Simulation summary

When Sc2GeI2 in R-3m is calculated with r2SCAN+rVV10, the distance to the next valence band is 0.00 eV.